## bare Ru(0001), reaction EtSH → SEt* + H* (by S-H scission; EtSH = ethanethiol), 1.01 nm² cell
r²SCAN+rVV10 results
q_Bader of the reacting S atom at the transition state: -0.15 e
q_Bader of the reacting H atom at the transition state: -0.03 e

## dissociation step *IrCl(CO) → *IrCl + *CO on the (111) facet of Ir
rev-vdW-DF2 results
remark: this method missed its lab check
barrier height from the adsorbed reactant to the transition state: 0.41 eV

## gas-phase dissociative electron attachment e⁻ + LaEtCl2 → LaEtCl + Cl⁻
B2GP-PLYP-D3(BJ)//ωB97X-D3(BJ) results
remark: not checked against measurements
thermodynamic threshold (T = 0 K): 1.86 eV

## low-density a-InGaZnO4 model with ρ = 5.53 g·cm⁻³, O atom (bonded to 1 In, 1 Ga and 2 Zn; 3.21 Å from the defect) at an O vacancy holding two H (charge +2; as one H on metal and a hydroxyl; the missing O was bonded to 3 In and 1 Ga; nearest metals Ga at 1.9 Å, In at 2.3 Å, In at 2.4 Å, In at 2.6 Å and In at 3.5 Å)
r2SCAN meta-GGA results
remark: not checked against measurements; a learned potential made the glass; includes a lasting rearrangement of the glass; without the cell's charged background, about 0.2 eV higher per unit of positive charge; with the core hole its sign may differ
initial-state O 1s core-level binding energy shift relative to the O average in the defect-free film: 0.77 eV
initial-state O 1s core-level binding energy shift relative to the same atom in the defect-free structure: 0.28 eV

## β-Si3N4(0001) with 6.0 surface NH2 and 6.0 surface NH species per square nanometre, reaction N-H* + N-SiCl3* → (N)2SiCl2* + HCl (later ligand exchange; following N-H* + SiCl4 → N-SiCl3* + HCl; the grafted Si is bonded to one NH of the surface), 1.50 nm² cell
ωB97M-V//r²SCAN+rVV10 with a CCSD(T) cluster correction results
remark: not checked against measurements
reaction energy ΔEr to the isolated products: 1.09 eV
reaction energy to the adsorbed products, before desorption: 0.38 eV
E_des of the gaseous product: 0.71 eV

## monoclinic hafnium oxide, Si atom occupying a Hf lattice site
r²SCAN with HSE06 band edges results
q_min (lowest stable charge state): -2 e

## BaNb7O9 (space group P4/mmm), r2SCAN structure
r²SCAN + spin-orbit coupling + Boltzmann transport with a constant mean free path results
remark: the same calculation in r2SCAN missed its lab check; so anisotropic that a polycrystal's value can lie far from the mean
apparent carrier concentration from the magnitude of the mean Hall coefficient at 295 K: 6.40 ×10²² cm⁻³
Hall mobility at 295 K divided by the mean free path in nm: 0.356 cm2/V·s

## monoclinic zirconia, La atom occupying a Zr lattice site, charge +1, spin 1, about C1 symmetry, nucleus: Zr with 7 O at 2.03 to 2.45 Å, 2.06 Å from the atom with the most spin
HSE06 hybrid DFT results
remark: a lower, rearranged state exists; the isotropic part lacks core polarization
b(⁹¹Zr) (axial hf coupling, A∥ = a + 2b): 0.44 MHz

## fluorinated α-Al2O3 (0001) surface with an F coverage of 15.3 nm⁻², ligand transfer F* + BCl3 → Cl* + BFCl2, which hands Cl to a top Al atom (originally bonded to 3 O and 3 F), 1.37 nm² cell
r²SCAN+rVV10 results
remark: a surface atom is also pulled from its site; the product has a lower form
bond distance of the new Cl–Al bond in the final state: 2.05 Å

## Mo (molybdenum) (space group Im-3m), Mo-site Hf impurity at the edge dislocation (b = 1/2⟨111⟩), Burgers vector 1/2⟨111⟩, line along ⟨112⟩, glide plane (110), one defect per 7.7 Å of line
r²SCAN on PBEsol geometries results
remark: this method missed its lab check in other metals
binding energy to the dislocation (positive = attractive): 0.83 eV

## clean wurtzite ZnO(10-10) surface, reaction ZnCl2(py)2* + 2 H* (on O) → Zn vacancy holding 2 H + ZnCl2(py)2(g) (py = pyridine) at a top Zn atom (originally bonded to 3 O), 1.34 nm² cell
ωB97M-V//r²SCAN+rVV10 results
remark: not checked against measurements; a state may be metastable
energy change on desorption of the etch product: 3.28 eV

## gas-phase dissociative ionization e⁻ + GaEtCl2 → GaCl2⁺ + C2H5 + 2 e⁻
B2GP-PLYP-D3(BJ)//ωB97X-D3(BJ) results
remark: not checked against measurements
thermodynamic threshold (T = 0 K): 11.12 eV